Calculated properties

Crystal & Case & Theory & Remark & E − E_Pca2_1 [meV per formula unit] \\
\hline
orthorhombic antipolar ZrO₂ (space group No. 61, Pbca) containing aluminum on 6.25% and tungsten on 3.12% of its cation sites & stress-free, one quasi-random Zr29Al2WO64 cell & r2SCAN & not checked against measurements & 15.4 \\
t-phase Hf₀.₅Zr₀.₅O₂ (space group P42/nmc) with 9.38 cation% Al and 9.38 cation% V & stress-free, one quasi-random Hf13Zr13Al3V3O64 cell & HSE06 on r²SCAN+rVV10 geometries & the same calculation in r2SCAN+rVV10 missed its lab check; the tetragonal cell is distorted, and is tetragonal only on average & -55.1 \\
orthorhombic antipolar HfO₂ (space group No. 61, Pbca) containing strontium on 6.25% and tungsten on 6.25% of its cation sites & stress-free, one quasi-random Hf28Sr2W2O64 cell & LDA & not checked against measurements & -17.2 \\
antipolar orthorhombic (Pbca) ZrO2 with Gd on 12.5% of the cation sites and F on 6.25% of the anion sites & stress-free, one quasi-random Zr28Gd4O60F4 cell & LDA & not checked against measurements & -9.3 \\